DFT results

formula  space group  system  functional  remark  formation energy with the Fermi level at midgap [eV]
Ag2BiSbSe4  Imma  missing antimony atom (v_Sb), Δμ at the growth limit of lowest defect ΔHf  r2SCAN with HSE06 band edges  -  -0.61
BiMgVO5  P21/c  Al on Mg's site, in the growth that favours it most  r2SCAN with HSE06 band edges  further charges may be stable  -0.18
La2Zr2O7  C2/m  N on O's site, site 4i at 0.44 0 0.72, in the growth that favours it most  r2SCAN with HSE06 band edges  -  1.55
Nb2SiTe4  P2_1/c  missing niobium atom (v_Nb), Wyckoff position 4e (0.35, 0.71, 0.25), at the chemical potential limit most favorable to the defect  r2SCAN+rVV10 with HSE06 band edges  -  1.25